Calculated properties

CrB-type VB (Cmcm) by HSE06 with spin–orbit coupling -> Seebeck coefficient along c at zero doping and T = 300 K -16 uV/K, Seebeck coefficient along c at zero doping and T = 600 K -26 uV/K, Seebeck coefficient along c at zero doping and T = 900 K -32 uV/K
BaMg3GeN4 (Cm) by r2SCAN -> one-dimensional r.m.s. amplitude of vibration of barium atoms at 0 K 0.036 Å, one-dimensional r.m.s. amplitude of vibration of magnesium atoms at 0 K 0.050 Å, one-dimensional r.m.s. amplitude of vibration of germanium atoms at 0 K 0.035 Å, one-dimensional r.m.s. amplitude of vibration of nitrogen atoms at 0 K 0.055 Å